First-principles data

DFT-LDA run on Ba2PbGeF12 in C2/m, -3% uniaxial strain along [010] finished: computed band gap = 3.2 eV
HSEsol run on BiSb3Se4Te2 in Pm, no. 6, (001) in-plane biaxial strain of +1.5% finished: computed band gap = 0.5 eV
PBE0@PBE run on GaAl2PAs2 in I-4m2, no. 119, (001) in-plane biaxial strain of +1% finished: computed band gap = 2.5 eV
WC run on GeHfO4 in Cmmm, no. 65 finished: computed band gap = 1.6 eV
HSE06@PBE run on moissanite-6H (silicon carbide), uniaxial strain ε = +1% along [11-20] finished: computed band gap = 2.8 eV [expt.: unstrained SiC (6H, P63mc): band gap = 3.0 eV (298 K)]
SCAN run on Mg2STe in P3m1, +2% biaxial strain in the (11-20) plane, other dimensions held finished: computed band gap = 1.9 eV
DFT-LDA run on LuLaRu6Sn4 in P6/mmm, no. 191, under an applied pressure of 3 GPa finished: computed band gap = 0.0 eV
B3LYP run on Al3InP4 in P-43m, no. 215, under biaxial strain of +1% in the (001) plane, other dimensions fixed finished: computed band gap = 3.1 eV
HSE06@PBE run on corundum-type gallium oxide finished: computed band gap = 4.0 eV [expt.: band gap = 5.1 eV (α, corundum)]
DFT (PBEsol) run on TiSn3S8 in R-3m, no. 166, uniaxial strain ε = +3% along [11-20] finished: computed band gap = 0.4 eV
PBE0 run on SiGe in P3m1, no. 156, under an applied pressure of 3 GPa finished: computed band gap = 1.6 eV [expt.: Si0.5Ge0.5 (alloy, amorphous): optical gap = 1.43 eV (film, hydrogenated a-Si,Ge:H, about 50 at.% Ge, magnetron sputtered, Tauc plot)]
HSE06@PBE run on Si3Ge3N8 in Pm, no. 6, under biaxial strain of +2.25% in the (010) plane, other dimensions fixed finished: computed band gap = 4.1 eV
DFT (PBEsol) run on Ba3SrZr2Nb2O12 in I4mm, no. 107, uniaxial strain ε = -0.5% along [001] finished: computed band gap = 0.0 eV
HSE06@PBE run on zincite (zinc oxide), under biaxial strain of -2.4% in the (0001) plane, other dimensions fixed finished: computed band gap = 2.7 eV [expt.: unstrained ZnO (P63mc): band gap = 3.37 eV (300 K)]
PBE0 run on rutile hafnium oxide in P42/mnm, no. 136 finished: computed band gap = 6.3 eV [expt.: HfO2 (amorphous): band gap = 5.7 eV (electron energy loss spectroscopy)]
HSE06 hybrid DFT run on vanadium oxytrifluoride in Pnc2, no. 30 finished: computed band gap = 3.5 eV